Task: estimate the a mean-field microkinetic model on r2SCAN+rVV10//rev-vdW-DF2 (worse than guessing on published processes) result for Rh thermal ALD on Rh(111) with a RhCp(C2H4)2–HI–H2 pulse sequence (doses: 10 Pa for 2 s then 100 Pa for 10 s then 100 Pa for 10 s, with 5 s purges) (remark: this model missed its lab check; the model has no sink for the precursor's carbon, so any that stays limits growth; the slab's lower magnetic state isn't used; self-limited growth).
Answer: net growth per cycle (GPC) of Rh at 300 °C 2.0 atoms/nm² and net growth per cycle (GPC) of Rh at 400 °C 2.1 atoms/nm²

Task: estimate the a mean-field microkinetic model on optB88-vdW//rev-vdW-DF2 (worse than guessing on published processes) result for the CpRh(C2H4)2/purge/SiH3CH3/purge sequence for thermal RhSi ALD on MnP-structured RhSi(011) with Si termination (cell axes b < a < c) (doses: 10 Pa for 2 s then 100 Pa for 10 s, with 5 s purges) (remark: this model missed its lab check; the model has no sink for the precursor's carbon, so any that stays limits growth; self-limited growth).
Answer: net growth per cycle (GPC) of Rh at 400 °C 5.2 atoms/nm² and net growth per cycle (GPC) of Si at 400 °C 6.9 atoms/nm²